Computed values

Task: estimate the DFT-PBEsol result for TiMn7In (Imm2) (remark: doubtful).
Answer: heat of formation 0.05 eV/atom

Q: What does SevenNet-0 (machine-learned potential) give for BeHg3Te4 (P-43m, cubic)?
A: The heat of formation is -0.22 eV/atom.

Q: What does PET-OMAD-S (machine-learned potential) give for Ag2GeHgSTe3 (P1, triclinic)?
A: The heat of formation is -0.08 eV/atom.

Q: What does PET-OMAD-S (machine-learned potential) give for TiW6 (R-3, rhombohedral)?
A: The heat of formation is -0.05 eV/atom.

Q: What does DFT-HSE06 give for Au3V2 (P4/nmm, tetragonal) (remark: doubtful: it includes the strain energy of another functional's geometry)?
A: The heat of formation is -0.13 eV/atom.

Q: What does DFT-PBEsol give for monoclinic C5V6 (C2/m, monoclinic)?
A: The heat of formation is -0.65 eV/atom.

Task: estimate the r²SCAN+rVV10 result for a sheet of Bi2PbS4 (R-3m, rhombohedral) (1-layer).
Answer: heat of formation -0.52 eV/atom

Task: estimate the optB88-vdW result for Al2GaLa2Si3 (Pm, monoclinic) (remark: doubtful: it includes the strain energy of another functional's geometry).
Answer: heat of formation -0.46 eV/atom